Calculated properties

At the RPBE ΔSCF on r2SCAN+rVV10 geometries level, a surface Ni atom (bonded to H and 4 Si, and to Ge of the adsorbate; 0.1 Å above the adsorbate-free surface's top heavy atom) beside reacted GeH4 (split into GeH3 (on Ni and Si) and H (on Si)) on bare, unpassivated NiSi(010) (space group No. 62, Pnma setting, b shortest) (at a coverage of 0.89/nm²) (remark: its lab check passed, but had no case like this; the thin slab distorts; the surface is metastable, as it has a lower form; other products may be lower) shows a Ni 2p3/2 CLS relative to the substrate component of -0.52 eV.